Calculated properties

At the r²SCAN+rVV10 level, ScHBrCl [P6_3mc, no. 186] (temperature: 300 K) shows a third-order anharmonic force in classically sampled thermal configurations as a percent of the harmonic force of 18, a percentage of the inverse lifetime of heat-carrying phonons due to four-phonon collisions of 5 and a Wigner coherence term as a percentage of total κL of 1.
According to DFT-r2SCAN, Fe3Ga4 [C2/m] (at 300 K) has a third-order anharmonic force in classically sampled thermal configurations as a percent of the harmonic force of 17, a percentage of the inverse lifetime of heat-carrying phonons due to four-phonon collisions of 7 and a Wigner coherence term as a percentage of total κL of 21.